Calculated properties

When Ge3SnTe4 [C2/m, No. 12] is calculated with DFT-LDA, the volume per atom is 26.7 A^3/atom. When MoNb2ReS8 [Pmm2, No. 25] (uniaxial [100] strain of +1.6%) is calculated with PBE+D3(BJ), the longest Nb bond length in the first coordination shell is 2.459 Å and the average strain perpendicular to the loading direction is -0.273 %. When CdMn2Te4Zn [Cm, No. 8] (+1% isotropic strain within the (001) plane) is calculated with GGA-PBEsol, the max. atomic spin moment ms is 4.270 μB, the elastic strain energy is 0.836 meV per atom and the ⟨σ∥⟩ (tension positive) is 0.519 GPa. When MgCd2S3 [P63mc] is calculated with PET-OMAD-S+D3(BJ) (machine-learned potential), the Hill shear modulus is 15.22 GPa, the Young's modulus E in the Hill approximation is 42.27 GPa, the elastic modulus C11 is 84.65 GPa, the elastic modulus C12 is 56.87 GPa, the elastic modulus C13 is 47.81 GPa and the elastic modulus C33 is 92.87 GPa. We ran WC on Co2Cu [I4/mcm, No. 140] and found that its net spin moment is 1.10 Bohr magnetons per atom. We ran PBE+D3(BJ) on NbMoSe3Te [P3m1] (+0.8% biaxial strain in the (0001) plane) and found that its density of states within about 0.2 eV of the Fermi energy is 0.633 states/eV per atom, its elastic strain energy is 1.139 meV per atom and its ⟨σ∥⟩ (tension positive) is 1.383 GPa. We ran DFT-LDA on C2NbTa [P3m1, No. 156] (with the lattice vectors of TaNbN2) and found that its mean nearest-neighbor separation is 2.026 Å and its mean distance between the carbon site and the 4 closest atoms is 2.037 Å. We ran GGA-PBEsol on CoFe2Ni [P4/mmm, No. 123] and found that its net spin moment is 1.94 Bohr magnetons per atom. When Nb2O5 [Pmmn, No. 59] (ε = +2% along [001], all other strain components zero) is calculated with GGA-PBEsol (remark: doubtful), the longest Nb bond length in the first coordination shell is 2.258 Å. We ran HSE06+D3(BJ) on InGaPAs [P3m1] (at 2 GPa) and found that its calculated minimum vertical band gap is 0.792 eV. When PdPtNi2 [Cmmm] (on the lattice of FePtNi2) is calculated with GGA-PBEsol, the net spin moment is 0.46 Bohr magnetons per atom. When Nb2Cd3P4 [P-43m] (on the lattice of Nb2Cd3As4) is calculated with r²SCAN, the density of states within about 0.2 eV of the Fermi energy is 0.675 states/eV per atom.